formula; symmetry; system; method; remark; substitution energy [eV]
Ru2NiB2; P4/mbm; substitutional Cu impurity at the Ru site (Cu(Ru)), 1 in 16; r2SCAN meta-GGA; -; 0.7
MgSc2Au4Al; R-3m; substitutional Li impurity at the Mg site (Li(Mg)), 1 in 4; DFT (PBEsol); -; 0.2
Sr2CaAl9; R-3m; substitutional Ba impurity at the Sr site (Ba(Sr)), 1 in 8; TM; doubtful: it includes the strain energy of another functional's geometry; 0.2
NbPdSi; Pnma; substitutional Ni impurity at the Pd site (Ni(Pd)), 1 in 8; HSE06 hybrid DFT; -; 0.2
Pt7Cu; Fm-3m; substitutional Mg impurity at the Pt site (Mg(Pt)) (next to 2 Cu and 10 Pt), 1 in 28; DFT (PBEsol); -; -1.7
MgLa2Zn3In4; C222; Cd substituting for In (site 2 of 3), 1 in 12; PET-OMAD-S (machine-learned potential); -; 0.1
HfVGa; Imma; substitutional W impurity at the vanadium site (W(V)), 1 in 12; HSE06 hybrid DFT; -; 0.2
Sc4Zr; C2/m; substitutional Hf impurity at the Sc site (Hf(Sc)), 1 in 24; r²SCAN+SOC; doubtful: it includes the strain energy of another functional's geometry; 0.1
ThBrCl; P21/m; Se substituting for Br, 1 in 8; MACE-MPA-0 (machine-learned potential); doubtful: it includes the strain energy of another functional's geometry; 0.5
MnFe2Al; I4/mmm; substitutional Sn impurity at the Mn site (Sn(Mn)), 1 in 8; PET-OMat-S (machine-learned potential); -; 1.0
MgTl2SiSe4; I-42m; P substituting for Se, 1 in 16; DFT (PBEsol); -; 1.9
ordered Sn0.4Ge0.6S0.2Te0.8; Cm; substitutional Ga impurity at the Ge site (Ga(Ge)) (6-fold site), 1 in 9; HSE06 hybrid DFT; -; 0.0